Simulation summary

- GaSb₂O₄Br (P4/mmm, #123): M11 E_onset (α = 10 μm⁻¹) 8.127 eV, reflectance at 589 nm 10.82 %, optical constant n at 589 nm 1.980, k at 589 nm 0.000, optical constant n at 193 nm 2.278, k at 193 nm 0.000
- Be₂TeO (Cmmm, #65): DFT (LDA) E_onset (α = 10 μm⁻¹) 3.239 eV, reflectance at 589 nm 21.98 %, optical constant n at 589 nm 2.764, k at 589 nm 0.049, optical constant n at 193 nm 2.335, k at 193 nm 1.984
- Na2HgTe2 (I4/mmm): DFT (r2SCAN) E_onset (α = 10 μm⁻¹) 2.975 eV, reflectance at 589 nm 19.86 %, optical constant n at 589 nm 2.600, k at 589 nm 0.134, optical constant n at 193 nm 1.401, k at 193 nm 1.731
- SrMg₂Bi₂ (I4/mmm, #139): hybrid DFT (HSE06) E_onset (α = 10 μm⁻¹) 1.852 eV, reflectance at 589 nm 44.26 %, optical constant n at 589 nm 4.645, k at 589 nm 1.210, optical constant n at 193 nm 0.848, k at 193 nm 2.089
- KRbHgTe (F4̄3m, #216): DFT (r2SCAN) E_onset (α = 10 μm⁻¹) 2.497 eV, reflectance at 589 nm 25.67 %, optical constant n at 589 nm 3.054, k at 589 nm 0.001, optical constant n at 193 nm 1.883, k at 193 nm 1.399
- Ba₂AuAlO₄ (P4/mmm, #123): rMGGAC E_onset (α = 10 μm⁻¹) 3.166 eV, reflectance at 589 nm 15.95 %, optical constant n at 589 nm 2.330, k at 589 nm 0.000, optical constant n at 193 nm 2.082, k at 193 nm 0.580
- Cs2TiTeO6 (Fm-3m): DD-r²SCANH E_onset (α = 10 μm⁻¹) 3.349 eV, reflectance at 589 nm 17.96 %, optical constant n at 589 nm 2.471, k at 589 nm 0.000, optical constant n at 193 nm 1.543, k at 193 nm 0.415
- K2OsZnC6N6 (Fm-3m): TASK E_onset (α = 10 μm⁻¹) 5.397 eV, reflectance at 589 nm 7.532 %, optical constant n at 589 nm 1.756, k at 589 nm 0.000, optical constant n at 193 nm 1.921, k at 193 nm 1.192
- MgPb₂S₂Se (I4/mmm, #139): PBE0 E_onset (α = 10 μm⁻¹) 3.199 eV, reflectance at 589 nm 28.09 %, optical constant n at 589 nm 3.255, k at 589 nm 0.000, optical constant n at 193 nm 1.566, k at 193 nm 1.974
- RbInF₂Cl₂ (P4/mmm, #123): RS-DDH E_onset (α = 10 μm⁻¹) 7.693 eV, reflectance at 589 nm 4.135 %, optical constant n at 589 nm 1.510, k at 589 nm 0.000, optical constant n at 193 nm 1.653, k at 193 nm 0.000
- LiSrP (P6₃/mmc, #194), at the lattice parameters of LiSrAs: mBJ E_onset (α = 10 μm⁻¹) 2.754 eV, reflectance at 589 nm 25.66 %, optical constant n at 589 nm 3.053, k at 589 nm 0.033, optical constant n at 193 nm 1.332, k at 193 nm 1.970
- Ba₂AuInO₄ (P4/mmm, #123): HSE03 E_onset (α = 10 μm⁻¹) 4.400 eV, reflectance at 589 nm 12.99 %, optical constant n at 589 nm 2.127, k at 589 nm 0.000, optical constant n at 193 nm 2.193, k at 193 nm 0.843
- YSeCl (F4̄3m, #216): hybrid DFT (HSE06) E_onset (α = 10 μm⁻¹) 4.163 eV, reflectance at 589 nm 16.29 %, optical constant n at 589 nm 2.353, k at 589 nm 0.000, optical constant n at 193 nm 2.175, k at 193 nm 1.697